Crystal, Space group, System, Theory, Remark, Result
Ta(110) substrate with a pseudomorphic Mo coating, -, 2 monolayers, r2SCAN+rVV10, -, "WF 4.54 eV; nearest-neighbor distance from the first layer to substrate Ta 2.77 angstrom; Bader charge per atom in the first layer -0.11 e; size of the outermost atomic layer's Hirshfeld spin moment, per atom 0.00 Bohr magnetons; first moment of the top layer's d-projected DOS relative to EF -0.02 eV"
Ag, No. 225, "unsupported (111) film with a thickness of 2.37 nm, made, 10 atomic layers", RPBE on rescaled r2SCAN geometries, this method missed its lab check on elements' work functions, work function Φ 4.15 eV
CH3 adsorbed on Al-terminated θ-CuAl2(001), -, 1.46 nm² cell, rev-vdW-DF2, "at best metastable in rev-vdW-DF2; may be far too high, as forms that rebuild the surface were set aside", work function Φ at 10.9 nm⁻² 4.63 eV; average net Bader charge on each adsorbate at 10.9 nm^-2 -0.67 e
Ta, Im-3m, "free-standing 0.57 nm diameter [111] nanowire, 4 atoms per repeat", r²SCAN, "this method missed its lab check on elements' work functions; partly reconstructed from the ideal cut; magnetic here, unlike the bulk, perhaps spuriously", work function Φ 3.86 eV
WSi2, No. 139, "unsupported (110) film with a thickness of 1.82 nm, made, 8 atomic layers", PBEsol on rescaled r2SCAN geometries, this method missed its lab check on elements' work functions, work function Φ 4.36 eV
an adlayer of OH on Al/Ir-terminated IrAl(110), -, 1.02 nm² cell, rev-vdW-DF2, the surface itself rearranges, work function Φ at 11.7 nm⁻² 3.32 eV; average net Bader charge on each adsorbate at 11.7 nm^-2 -0.79 e; work function Φ at 13.7 nm⁻² 4.05 eV; average net Bader charge on each adsorbate at 13.7 nm^-2 -0.80 e; work function Φ at 15.6 nm⁻² 4.26 eV; average net Bader charge on each adsorbate at 15.6 nm^-2 -0.80 e
free-standing monolayer 1H-TaS2 with O in place of one S of the upper face, -, in a periodic sheet of 48 atoms, rev-vdW-DF2, -, work function (upper face) 6.12 eV
CoSi2, Fm-3m, "free-standing 3.07 nm thick (111) film, 30 atomic layers, both faces Si-terminated and cut 0.77 Å above the next Co layer, with 8.2 H atoms/nm² adsorbed in an ordered layer on the top face", PBEsol on rescaled r2SCAN geometries, this method missed its lab check on elements' work functions, "electron work function W, mean of the top and bottom sides 4.68 eV"
TiN(100) + 2.8 O/nm² (adsorbed on the bare surface), -, 0.71 nm² cell, RPBE//r2SCAN+rVV10, "a rebuilt layer, which a real surface needn't reach", Φ 5.28 eV; ΔΦ relative to the unmodified surface 2.65 eV
"initially bare Rh(100), after adsorbing 10.5 O per nm²", -, 1.15 nm² cell, rev-vdW-DF2//r2SCAN+rVV10, "a rebuilt layer, which a real surface needn't reach; r2SCAN+rVV10 missed its lab check on level shifts", Φ 6.28 eV; ΔΦ relative to the unmodified surface 0.91 eV
CH3C-covered Si-terminated (10-11) surface of hexagonal MoSi2, -, 1.07 nm² cell, rev-vdW-DF2, -, work function Φ at 5.6 nm⁻² 4.10 eV; average net Bader charge on each adsorbate at 5.6 nm^-2 -1.70 e; work function Φ at 6.6 nm⁻² 4.04 eV; average net Bader charge on each adsorbate at 6.6 nm^-2 -1.70 e
Mo adatoms on Mo(111), -, 1.2 nm² cell, rev-vdW-DF2, lies above a mixture of thinner and denser layers in rev-vdW-DF2, work function Φ at 11.6 nm⁻² 4.24 eV; average net Bader charge on each adsorbate at 11.6 nm^-2 -0.12 e; work function Φ at 13.3 nm⁻² 4.24 eV; average net Bader charge on each adsorbate at 13.3 nm^-2 -0.09 e
single aluminum atom on free-standing graphene with a C monovacancy under a 4% biaxial tensile strain, -, "where it lands, in a periodic sheet of 71 atoms", r2SCAN+rVV10, -, Φ (atom side) 4.63 eV
Me-amd overlayer on the mixed Al/Rh-terminated (110) face of RhAl, -, "1.77 nm² cell, Me-amd: N,N'-dimethylacetamidinate", rev-vdW-DF2, "a forced packing, past saturation", work function Φ at 4.5 nm⁻² 2.68 eV; average net Bader charge on each adsorbate at 4.5 nm^-2 -0.77 e
an adlayer of NH on Ru(0001), -, 1.02 nm² cell, rev-vdW-DF2, -, work function Φ at 7.9 nm⁻² 3.14 eV; average net Bader charge on each adsorbate at 7.9 nm^-2 -0.65 e; work function Φ at 9.8 nm⁻² 2.71 eV; average net Bader charge on each adsorbate at 9.8 nm^-2 -0.64 e; work function Φ at 11.8 nm⁻² 2.31 eV; average net Bader charge on each adsorbate at 11.8 nm^-2 -0.63 e
pseudomorphic Mo on monolayer MoS2, -, 3 monolayers, r2SCAN+rVV10, -, "WF 4.20 eV; nearest-neighbor distance from the first layer to substrate S 2.38 angstrom; Bader charge per atom in the first layer 0.44 e; size of the outermost atomic layer's Hirshfeld spin moment, per atom 0.00 Bohr magnetons; first moment of the top layer's d-projected DOS relative to EF 0.09 eV"
Pd(100) substrate with a pseudomorphic Ir coating, -, 3 monolayers, r2SCAN+rVV10, the slab's magnetism may be an artefact, "WF 5.56 eV; nearest-neighbor distance from the first layer to substrate Pd 2.74 angstrom; Bader charge per atom in the first layer -0.02 e; size of the outermost atomic layer's Hirshfeld spin moment, per atom 0.03 Bohr magnetons; first moment of the top layer's d-projected DOS relative to EF -2.03 eV"
epitaxial W film lattice-matched in plane to bare Ti-terminated TiN(111), -, 1 monolayer, r2SCAN+rVV10, the slab's magnetism may be an artefact, "WF 5.08 eV; nearest-neighbor distance from the first layer to substrate Ti 2.68 angstrom; Bader charge per atom in the first layer -0.57 e; size of the outermost atomic layer's Hirshfeld spin moment, per atom 0.00 Bohr magnetons; first moment of the top layer's d-projected DOS relative to EF 0.40 eV"
"initially bare RuAl(110), after adsorbing 8.0 O per nm²", -, 1.00 nm² cell, rev-vdW-DF2//r2SCAN+rVV10, "a rebuilt layer, which a real surface needn't reach; r2SCAN+rVV10 missed its lab check on level shifts; r2SCAN+rVV10's magnetism here may be an artefact", Φ 5.13 eV; ΔΦ relative to the unmodified surface 0.20 eV
N(CH3)2 adsorbed on W(110), -, 1.14 nm² cell, rev-vdW-DF2, "a forced packing, past saturation", work function Φ at 6.1 nm⁻² 2.87 eV; average net Bader charge on each adsorbate at 6.1 nm^-2 -0.56 e; work function Φ at 7.0 nm⁻² 2.72 eV; average net Bader charge on each adsorbate at 7.0 nm^-2 -0.57 e
"initially bare NiSi(010), in the setting Pnma, whose b is the shortest axis, after adsorbing 10.6 F per nm²", -, 1.13 nm² cell, rev-vdW-DF2//r2SCAN+rVV10, "a rebuilt layer, which a real surface needn't reach; the starting surface has a lower form", Φ 6.47 eV; ΔΦ relative to the unmodified surface 1.60 eV
surface-bound OH on the mixed Al/Ni-terminated (110) plane of NiAl, -, 0.94 nm² cell, rev-vdW-DF2, the surface itself rearranges, work function Φ at 12.8 nm⁻² 2.35 eV; average net Bader charge on each adsorbate at 12.8 nm^-2 -0.86 e; work function Φ at 14.9 nm⁻² 3.27 eV; average net Bader charge on each adsorbate at 14.9 nm^-2 -0.84 e
Pt(100) substrate with a pseudomorphic V coating, -, 2 monolayers, r2SCAN+rVV10, -, "WF 3.52 eV; nearest-neighbor distance from the first layer to substrate Pt 2.63 angstrom; size of the outermost atomic layer's Hirshfeld spin moment, per atom 2.46 Bohr magnetons; first moment of the top layer's d-projected DOS relative to EF 0.68 eV"
one Sc atom on free-standing monolayer graphene with a single-hexagon pore of six missing atoms, -, "where it lands, in a periodic sheet of 66 atoms", r2SCAN+rVV10, -, Φ (atom side) 4.83 eV